Simulation summary

r2SCAN+rVV10 run on an O vacancy near the interface of orthorhombic HfO2(100) on amorphous SiO2, 1.8 Å into the orthorhombic HfO2 from interface 1, total charge 0, reaction: the O vacancy + H2 → 2 H on its cations (remark: one path at one site in one model; an end point may not be fully relaxed; more than one step, with one saddle converged; not checked against measurements) finished: saddle-point energy relative to the neutral site and H2 at infinite separation = 0.32 eV